Crystal	Space group	Case	Method	Remark	Result
Al3 Ru2	I4/mmm	vacancy-mediated Sc diffusion, on Ru's site, paired with a vacancy of Ru	DFT (r2SCAN)	a structure wasn't relaxed in its final electronic state	magnetic moment of Sc in the lowest-energy state 0 Bohr magnetons; relaxation volume in the lowest-energy state 8.6 Å³; d_min(Sc-Al) in the lowest-energy configuration 2.72 Å; d_min(Sc-Ru) in the lowest-energy configuration 3.06 Å
Nb 6-atom cluster supported on TiN(111) with a complete O layer occupying the next layer of N sites	-	lowest form found, unreacted with the surface	DFT (PBEsol)	the same calculation in r2SCAN+rVV10 missed its lab check; a larger cell may hold a lower, longer shape; an idealized termination	per-atom dissociation energy of the supported cluster into isolated adatoms -0.13 eV; reaction energy for cluster(N) → cluster(N−1) + isolated adatom, all adsorbed 0.65 eV; formation energy per atom relative to the bulk metal 1.72 eV
wurtzite zinc oxide	P6_3mc	H interstitial complexed with N incorporated on the O sublattice, net spin 1 μB at charge +3 and 0 μB at charge +2	DD-r2SCAN	one charge is never the lowest (negative U); the pair isn't bound at some charges; such barriers missed their lab check, and real ones can be far lower	Marcus barrier for conduction-band electron capture by the +3 charge state 0.33 eV; height of the crossing point above the initial-state minimum in the configuration coordinate diagram, hole capture at q = +2 0.06 eV; Marcus barrier for hole capture in charge state +2 0.06 eV
RuSi	Pm-3m	Mo migration by the vacancy mechanism, on Si's site, paired with a vacancy of Si	RPBE on r2SCAN geometries	not checked against measurements	vacancy–solute binding energy, positive for attraction 0.22 eV
amorphous In-Ga mixed oxide with a molar In-to-Ga ratio of 1:2	-	Ga atom (with a share of the trapped electrons; neighbours O at 1.84, 1.92 and 1.93 Å; nearest metal In at 2.60 Å; 3.58 Å from the defect) at interstitial H (charge -1; as a hydroxyl; nearest metals Ga at 2.4 Å, Ga at 2.5 Å, Ga at 2.6 Å, Ga at 2.6 Å and In at 2.8 Å)	LAK ΔSCF on r2SCAN geometries	not checked against measurements; a learned potential made the glass; metals trap two of the electrons, and in HSE06 such forms are almost never as stable as charge +1; includes a lasting rearrangement of the glass; without the cell's charged background, about 0.2 eV higher per unit of positive charge	XPS chemical shift ΔEb of the Ga 2p level relative to its mean in the defect-free film -0.66 eV
nickel monosilicide	Pnma	P interstitial, another low site, P takes a site of Ni and pushes that atom out, P next to 3 Ni and 4 Si, host Ni displaced off the lattice sites, 0.54 Å from the nearest ideal Ni site	DFT (r2SCAN)	-	P LVM energy (lowest of 3 modes, fixed host) 30 meV; intermediate ħω of the three localized P modes in a rigid host lattice 46 meV; energy of the highest of the three local vibrational modes of P in a frozen host lattice 52 meV
complex formed by MoBr4 and SiH3N(CH3)2 in the gas phase before they exchange ligands to produce Mo(N(CH3)2)Br3 and SiH3Br	-	triplet	r2SCAN-D4//ωB97X-D3(BJ)	not checked against measurements	enthalpy relative to the separated reactants at 298 K -58.9 kJ/mol
zincblende indium phosphide	-	Sn incorporated on the In sublattice complexed with O incorporated on the P sublattice, in its lowest form at each charge	DD-r2SCAN	-	lowest eigenvalue of the elastic dipole tensor in charge state 0 (positive for lattice expansion) -11.6 eV; middle principal value of the elastic dipole tensor Pij at q = 0 (positive = expands the crystal) -11.6 eV; largest principal value of the elastic dipole tensor in charge state 0 (positive for lattice expansion) 2.2 eV
formation of the [Hf(H3SiO4)2(OH)3(H2O)]⁻ anion by H⁺ release from aqueous [Hf(H3SiO4)2(OH)2(H2O)2]	-	ligand, in any protonation state: silicate	PBE0-D3(BJ)/SMD//B3LYP-D4 with 12 explicit outer waters	the same calculation in ωB97M-V/SMD missed its lab check; the method's mean absolute error on like measurements is 2.2 log units	−log Ka at 25 °C 4.3
amorphous In-Ga mixed oxide with a molar In-to-Ga ratio of 1:5	-	O atom (neighbours Ga at 1.83 Å (which has 4 O), Ga at 1.95 Å (5 O), In at 2.07 Å (4 O); 2.74 Å from the defect) at an O vacancy (charge +2; the missing O was bonded to 1 In and 2 Ga; nearest metals Ga at 2.2 Å, Ga at 2.4 Å, Ga at 2.8 Å, Ga at 2.8 Å and In at 2.9 Å), 1 eV broadening, energy scale calibrated to ZnO's measured peak	r2SCAN with a full core hole	such values missed their lab check; a learned potential made the glass	O K-edge XAS peak position (5th of 5 peaks) 546.4 eV
Ru(0001) surface with a 1/4 ML p(2×2) oxygen adlayer in hcp hollow sites	-	C atom (bonded to 2 H and 2 C) of intact adsorbed CpH, coverage 0.99 per nm²	r2SCAN ΔSCF on r2SCAN+rVV10 geometries	not checked against measurements; a bond of the surface opens	core-level C 1s binding-energy shift (relative to C bonded to 2 H and 2 C in gaseous CpH, after adding the adsorbate-free surface's work function) -1.46 eV; initial-state part of the C 1s shift (relative to C bonded to 2 H and 2 C in gaseous CpH, after adding the adsorbate-free surface's work function) 1.05 eV; final-state (screening) part of the C 1s shift (relative to C bonded to 2 H and 2 C in gaseous CpH, after adding the adsorbate-free surface's work function) -2.51 eV
magnesium oxide	Fm-3m	F incorporated on the O sublattice complexed with B incorporated on the Mg sublattice, charge +2, atom: B with 3 O at 1.40 to 1.41 Å and 3 Mg at 2.44 Å, part of the defect	PBEsol ΔSCF on r2SCAN geometries	such values missed their lab check, which had only other elements	B 1s binding energy minus that of boron substituting for magnesium in charge state +1 0.30 eV
diamond cubic Si	Fd-3m	Bi on Si's site next to interstitial N, charge +1, spin 1/2, about Cs symmetry	PBEsol on HSE06 geometries	sensitive to the k-mesh	sum of Bi atomic spin populations 0.05 electrons; sum of N atomic spin populations 0.02 electrons; sum of Si atomic spin populations 0.93 electrons
amorphous In-Zn mixed oxide with a molar In-to-Zn ratio of 1:5	-	O atom (bonded to 2 In and 2 Zn; 2.97 Å from the defect) at an O vacancy holding two H (charge 0; as two H on metals; the missing O was bonded to 4 Zn; nearest metals Zn at 1.7 Å, Zn at 2.0 Å, Zn at 2.1 Å, Zn at 2.6 Å and In at 3.1 Å)	DFT (r2SCAN)	such values missed their lab check; a learned potential made the glass	C_Q(¹⁷O) 2.59 MHz; electric-field-gradient (EFG) asymmetry η 0.46
amorphous Ga-Zn mixed oxide with a molar Ga-to-Zn ratio of 5:1	-	Ga atom (bonded to 5 O; 3.76 Å from the defect) at an O vacancy (charge +2; the missing O was bonded to 2 Ga and 1 Zn; nearest metals Ga at 1.6 Å, Ga at 2.4 Å, Zn at 2.8 Å, Ga at 3.4 Å and Ga at 3.6 Å)	DFT (r2SCAN)	not checked against measurements; a learned potential made the glass; without the cell's charged background, about 0.2 eV higher per unit of positive charge; with the core hole its sign may differ	ΔEB(Ga 1s, initial state) with respect to the pristine-film Ga average 0.04 eV; ΔEB(Ga 1s, initial state) with respect to the same site in the defect-free cell 0.25 eV
amorphous HfO2 with 6.7 OH per nm²	-	band of the antisymmetric Hf-O stretch of O bonded to two Hf (mixed with the antisymmetric Hf-O stretch of OH bonded to two Hf; one mode per cell) at the reacting site after the step O-H* + O-HfCl3* → (O)2HfCl2* + HCl (earlier: HfCl4 binds at O-H and loses Cl as HCl), 1.2 nm² cell	rev-vdW-DF2	not checked against measurements; one small patch, and a learned potential made the glass; the product may have lower forms	infrared intensity per cell for polarization perpendicular to the surface 2.8 km/mol